{"compound": "Si₂Zr₃", "space_group": "P4/mbm", "system": "(310) slab", "method": "r2SCAN", "surface formation energy [J/m²]": 2.14}
{"compound": "half-Heusler CoHfSb", "space_group": "F4̄3m", "method": "r2SCAN", "shear elastic modulus [GPa]": 92, "tensile modulus [GPa]": 229, "observed": "Young's modulus = 192 GPa (half-Heusler, polycrystal, PEM)"}
{"compound": "beta-cadmium diphosphide", "space_group": "P4₃2₁2", "system": "(001) slab", "method": "r2SCAN", "surface formation energy [J/m²]": 0.49}
{"compound": "Hg₉Te", "space_group": "R3m", "method": "r²SCAN+rVV10, with faces that a learned potential relaxed and DFT didn't", "nanoparticle formation energy ΔE_f at a size of 5 nm, using slab models relaxed only with a machine-learned interatomic potential [eV/atom]": 0.098}
{"compound": "CaAl2O4", "space_group": "P21/m", "method": "PBEsol, at the ground state's structure", "Ce(III) 5d level depth below E_C (est.) [eV]": 0.98}
{"compound": "AlLiSb₂Se₂Sr₃", "space_group": "P2/m", "method": "r²SCAN+rVV10", "shear elastic modulus [GPa]": 29, "tensile modulus [GPa]": 72}
{"compound": "Li₃TaTe₄", "space_group": "I4̄3m", "method": "r2SCAN", "bulk modulus K [GPa]": 28}
{"compound": "CuGeLaN", "space_group": "P4/nmm", "system": "(111) slab", "method": "RPBE", "E_ads(N) from RPBE [eV]": 0.68}
{"compound": "B₄C₁₇Ti₁₄W₄", "space_group": "R3̄m", "method": "r2SCAN", "average volume per atom [Å^3/atom]": 9.9}
{"compound": "Mg4Te3Se", "space_group": "R32", "method": "r²SCAN+rVV10", "average volume per atom [Å^3/atom]": 38.9}
{"compound": "La₂OS₂", "space_group": "R3̄m", "method": "r²SCAN+rVV10", "magnetic moment [μB/atom]": 0.00}
{"compound": "CoIr₃Tc₆", "space_group": "P2₁/m", "system": "neutral cobalt vacancy defect, cobalt-rich environment", "method": "r2SCAN", "formation energy [eV]": 2.43}